{"formula": "H2Hf2I2SeTe", "sg": "Pm", "xc": "MACE-MPA-0+D3(BJ) (machine-learned potential)", "formation energy referenced to the R3m phases of HfTeHI and HfSeHI [meV per atom]": 4.529}
{"formula": "H4Hf4I4Se3Te", "sg": "R3m", "xc": "HSE06+D3", "formation energy referenced to the R3m phases of HfTeHI and HfSeHI [meV per atom]": 1.973}